Simulation summary

single H atom inserted into amorphous Ta₄N, mean over cells by r2SCAN on a learned potential's geometries (remark: a learned potential made the glass) -> ⟨l⟩ along the easiest endless path 1.3 angstrom
single B atom inserted into amorphous Ti₃₅Al₁₅N₅₀, mean over cells by r2SCAN on a learned potential's geometries (remark: a learned potential made the glass) -> ⟨l⟩ along the easiest endless path 1.1 angstrom
single C atom inserted into amorphous Ir₄₅Ta₅₅, mean over cells by r2SCAN on a learned potential's geometries (remark: a learned potential made the glass) -> ⟨l⟩ along the easiest endless path 1.4 angstrom